Calculated properties

When Cu₂STe in I-42d, #122 is calculated with GGA-PBEsol, the lattice parameter along the a axis is 5.442 Å, the c is 10.91 Å, the calculated density is 5.896 g/cm3, the average nearest-neighbor distance is 2.290 Å and the average distance from Cu to its 2 nearest neighbors is 2.210 Å.
When a (010) slab of SrN in C2/m, #12 (9.3 Å film) is calculated with r2SCAN+rVV10, the electron work function is 2.07 eV.